At the MACE-MPA-0 (machine-learned potential) level, Ca3SiO5 [I4/mcm] shows a lowest optical phonon frequency at Γ (imaginary shown as negative) of -86.70 cm-1.

At the PET-OMat-S (machine-learned potential) level, PdPt [Cmmm] shows a volume of 15.6 Å^3/atom.

At the r²SCAN+D3(BJ) level, monoclinic C18H16S2 [P21/c] (remark: doubtful: two programs disagree under rVV10) shows a b lattice parameter of 7.885 Å.

At the AM05 level, orthorhombic Pt3CuNi4 [Pmm2] shows a DOS near E_F (about ±0.2 eV) of 1.428 states/eV per atom, a spin polarization near the Fermi level of -59.70 % and a largest local magnetic moment (spin contribution) of 0.715 Bohr magnetons.

At the DFT-r2SCAN level, monoclinic AgTiTe2 [Cm] shows a volume of 26.2 Å^3/atom.

At the DFT-PBEsol level, triclinic CrPt4 [P-1] shows a DOS near E_F (about ±0.4 eV) of 1.208 states/eV per atom and a largest local magnetic moment (spin contribution) of 2.223 Bohr magnetons.

At the WC level, tetragonal RhNi3Cu4 [I4/mmm] (P = 20 GPa) shows a net magnetic moment μ of 0.12 μB/atom.

At the DFT-PBEsol level, tetragonal NbWFe2Co8 [P-4m2] ((100)-plane biaxial strain: +0.75%) shows a DOS near E_F (about ±0.4 eV) of 1.305 states/eV per atom, a spin polarization near the Fermi level of -50.37 %, a largest local magnetic moment (spin contribution) of 2.633 Bohr magnetons, a strain energy per atom of 1.652 meV per atom and an avg. in-plane stress (+ = tension) of 3.100 GPa.